First-principles data

Rb2ZrCl2F4 (C2/m) by r2SCAN meta-GGA => VB1–VB2 splitting 0.00 eV
RbHgSbSe3 (P21/c) by r2SCAN+rVV10 => VB1–VB2 splitting 0.00 eV
Nd3UO6Cl3 (P63/m) by r2SCAN meta-GGA => VB1–VB2 splitting 0.30 eV
CsCdPdF5 (Imma) by r2SCAN meta-GGA => VB1–VB2 splitting 0.79 eV
YAg2IO6 (R-3) by r2SCAN meta-GGA => VB1–VB2 splitting 0.00 eV
C34H22N6O14Zn4 (P-1) by r2SCAN+rVV10 => VB1–VB2 splitting 0.00 eV
Li2In2Se3S (C2) by r2SCAN+rVV10 => VB1–VB2 splitting 0.06 eV
Sr3B6O11F2 (P21) by r2SCAN meta-GGA => VB1–VB2 splitting 0.00 eV
ThNiSn (F-43m) by r2SCAN meta-GGA => VB1–VB2 splitting 0.00 eV
Ga6SnTe10 (C2) by r2SCAN+rVV10 => VB1–VB2 splitting 0.18 eV
Rb2CuBr7 (I4/mmm) by r2SCAN+rVV10 => VB1–VB2 splitting 0.00 eV
C22H28F2O9 (C2) by r2SCAN+rVV10 => VB1–VB2 splitting 0.00 eV
C11H17NO (C2) by r2SCAN+rVV10 => VB1–VB2 splitting 0.08 eV
half-Heusler LiInSi by r2SCAN meta-GGA => VB1–VB2 splitting 0.00 eV
C24H34O2S2 (P-1) by r2SCAN+rVV10 => VB1–VB2 splitting 0.05 eV
Cs3Rb2KF6 (C2/m) by r2SCAN meta-GGA => VB1–VB2 splitting 0.00 eV